DFT results

CaYHf₂N₄ [Imma, #74] by r2SCAN => lowest plasma energy ħω_p over all polarisations 4.69 eV, intermediate principal plasma energy normalized to the largest 0.99, α_sol (flat surface) 50 %, light transmittance τv of a layer of thickness 10 nm under daylight illumination 94 %, −ε1/ε2 at 633 nm 0.00, reflectance at 633 nm 2 %
Tc2Os3C [P-6m2], wavelength: 633, thickness: 10 by r2SCAN => lowest plasma energy ħω_p over all polarisations 6.41 eV, intermediate principal plasma energy normalized to the largest 0.89, reflectance at 633 nm 52 %, −ε1/ε2 at 633 nm 0.00, lightness in CIE L*a*b* colour space 79, a* value 1
Cu₁₂MgAl₃S₁₅Cl [R3m, #160] by r2SCAN => lowest plasma energy ħω_p over all polarisations 2.26 eV, intermediate principal plasma energy normalized to the largest 0.91, α_sol (flat surface) 54 %, light transmittance τv of a layer of thickness 200 nm under daylight illumination 11 %, −ε1/ε2 at 555 nm 0.00, reflectance at 555 nm 8 %
CaY3Te4 [Pm-3m], wavelength: 555, thickness: 200 by PBEsol => lowest plasma energy ħω_p over all polarisations 5.02 eV, intermediate principal plasma energy normalized to the largest 1, reflectance at 555 nm 15 %, −ε1/ε2 at 555 nm 0.00, lightness in CIE L*a*b* colour space 46, a* value 2
AlTi₇N₈ [Fm3̄m, #225] by r2SCAN => lowest plasma energy ħω_p over all polarisations 5.68 eV, intermediate principal plasma energy normalized to the largest 1, α_sol (flat surface) 29 %, light transmittance τv of a layer of thickness 10 nm under daylight illumination 72 %, −ε1/ε2 at 800 nm 2.99, reflectance at 800 nm 86 %
Ca₂LuS₃ [P3̄m1, #164] by r2SCAN => lowest plasma energy ħω_p over all polarisations 1.82 eV, intermediate principal plasma energy normalized to the largest 1, α_sol (flat surface) 56 %, light transmittance τv of a layer of thickness 10 nm under daylight illumination 93 %, −ε1/ε2 at 633 nm 0.30, reflectance at 633 nm 22 %
La₂O₂Te₅ [Cmcm, #63] by r2SCAN => lowest plasma energy ħω_p over all polarisations 0.06 eV, intermediate principal plasma energy normalized to the largest 0.99, α_sol (flat surface) 34 %, light transmittance τv of a layer of thickness 10 nm under daylight illumination 73 %, −ε1/ε2 at 633 nm 4.96, reflectance at 633 nm 69 %
OsB [P6̄m2, #187] by r2SCAN => lowest plasma energy ħω_p over all polarisations 5.10 eV, intermediate principal plasma energy normalized to the largest 1, α_sol (flat surface) 49 %, light transmittance τv of a layer of thickness 10 nm under daylight illumination 42 %, −ε1/ε2 at 633 nm 0.00, reflectance at 633 nm 30 %
Ba₄Bi₃HgO₁₂ [R3̄, #148] by r²SCAN+rVV10 => lowest plasma energy ħω_p over all polarisations 1.21 eV, intermediate principal plasma energy normalized to the largest 1, α_sol (flat surface) 76 %, light transmittance τv of a layer of thickness 200 nm under daylight illumination 4 %, −ε1/ε2 at 555 nm 0.00, reflectance at 555 nm 17 %
beta-ReO₂, wavelength: 1550, thickness: 10 by r2SCAN => lowest plasma energy ħω_p over all polarisations 2.83 eV, intermediate principal plasma energy normalized to the largest 0.97, transparency bandwidth above the lowest plasmon energy 0.00 eV, reflectance at 1550 nm 47 %, −ε1/ε2 at 1550 nm 0.59, lightness in CIE L*a*b* colour space 70
Cs6O [Fd-3m], wavelength: 633, thickness: 10 by r2SCAN => lowest plasma energy ħω_p over all polarisations 1.47 eV, intermediate principal plasma energy normalized to the largest 1, transparency bandwidth above the lowest plasmon energy 10.67 eV, reflectance at 633 nm 20 %, −ε1/ε2 at 633 nm 0.00, lightness in CIE L*a*b* colour space 34
BaLaZrTiN4 [P4mm] by r²SCAN+rVV10 => lowest plasma energy ħω_p over all polarisations 2.83 eV, intermediate principal plasma energy normalized to the largest 1, α_sol (flat surface) 70 %, light transmittance τv of a layer of thickness 10 nm under daylight illumination 73 %, −ε1/ε2 at 1550 nm 0.00, reflectance at 1550 nm 42 %
KBa₃Bi₃SnO₁₂ [R3̄m, #166] by r²SCAN+rVV10 => lowest plasma energy ħω_p over all polarisations 2.08 eV, intermediate principal plasma energy normalized to the largest 0.78, α_sol (flat surface) 70 %, light transmittance τv of a layer of thickness 200 nm under daylight illumination 16 %, −ε1/ε2 at 555 nm 0.00, reflectance at 555 nm 10 %
Sc3CO2 [Immm] by r2SCAN => lowest plasma energy ħω_p over all polarisations 4.65 eV, intermediate principal plasma energy normalized to the largest 0.90, α_sol (flat surface) 48 %, light transmittance τv of a layer of thickness 200 nm under daylight illumination 8 %, −ε1/ε2 at 555 nm 0.00, reflectance at 555 nm 16 %
LiCaO [P4/nmm, #129] by r2SCAN => lowest plasma energy ħω_p over all polarisations 1.02 eV, intermediate principal plasma energy normalized to the largest 1, α_sol (flat surface) 55 %, light transmittance τv of a layer of thickness 10 nm under daylight illumination 82 %, −ε1/ε2 at 633 nm 0.00, reflectance at 633 nm 38 %
Li₄NbO₄ [I4/m, #87] by r2SCAN => lowest plasma energy ħω_p over all polarisations 0.08 eV, intermediate principal plasma energy normalized to the largest 0.01, α_sol (flat surface) 61 %, light transmittance τv of a layer of thickness 200 nm under daylight illumination 78 %, −ε1/ε2 at 555 nm 0.00, reflectance at 555 nm 40 %
Mo₂C₈O₂NCl₄ [Amm2, #38], wavelength: 633, thickness: 10 by r2SCAN => lowest plasma energy ħω_p over all polarisations 0.18 eV, intermediate principal plasma energy normalized to the largest 0.42, transparency bandwidth above the lowest plasmon energy 0.50 eV, reflectance at 633 nm 37 %, −ε1/ε2 at 633 nm 0.00, lightness in CIE L*a*b* colour space 63
Sr₂GeMoO₆ [P4/mmm, #123], wavelength: 633, thickness: 10 by r²SCAN+rVV10 => lowest plasma energy ħω_p over all polarisations 0.34 eV, intermediate principal plasma energy normalized to the largest 0.33, transparency bandwidth above the lowest plasmon energy 0.02 eV, reflectance at 633 nm 47 %, −ε1/ε2 at 633 nm 0.82, lightness in CIE L*a*b* colour space 51
Li₃N₂ [Immm, #71] by r2SCAN => lowest plasma energy ħω_p over all polarisations 2.81 eV, intermediate principal plasma energy normalized to the largest 0.70, α_sol (flat surface) 45 %, light transmittance τv of a layer of thickness 10 nm under daylight illumination 90 %, −ε1/ε2 at 532 nm 0.37, reflectance at 532 nm 33 %
TaW₃O₉F₃ [R32, #155] by r2SCAN => lowest plasma energy ħω_p over all polarisations 3.38 eV, intermediate principal plasma energy normalized to the largest 0.90, α_sol (flat surface) 64 %, light transmittance τv of a layer of thickness 200 nm under daylight illumination 4 %, −ε1/ε2 at 555 nm 0.00, reflectance at 555 nm 12 %
LiY₃S₄ [Pm3̄m, #221] by r2SCAN => lowest plasma energy ħω_p over all polarisations 4.99 eV, intermediate principal plasma energy normalized to the largest 1, α_sol (flat surface) 48 %, light transmittance τv of a layer of thickness 10 nm under daylight illumination 86 %, −ε1/ε2 at 633 nm 1.06, reflectance at 633 nm 51 %
U₂Mo₂C₃ [C2/m, #12], wavelength: 633, thickness: 10 by r2SCAN => lowest plasma energy ħω_p over all polarisations 1.76 eV, intermediate principal plasma energy normalized to the largest 0.82, reflectance at 633 nm 53 %, −ε1/ε2 at 633 nm 0.00, lightness in CIE L*a*b* colour space 76, a* value 1
Li₅MgHf₁₈N₂₄ [P3̄m1, #164], wavelength: 633, thickness: 10 by PBEsol => lowest plasma energy ħω_p over all polarisations 5.24 eV, intermediate principal plasma energy normalized to the largest 1, transparency bandwidth above the lowest plasmon energy 0.48 eV, reflectance at 633 nm 3 %, −ε1/ε2 at 633 nm 0.00, lightness in CIE L*a*b* colour space 42
MgTaN₂ [I4₁/amd, #141] by r2SCAN => lowest plasma energy ħω_p over all polarisations 2.89 eV, intermediate principal plasma energy normalized to the largest 1, α_sol (flat surface) 43 %, light transmittance τv of a layer of thickness 10 nm under daylight illumination 70 %, −ε1/ε2 at 633 nm 0.00, reflectance at 633 nm 67 %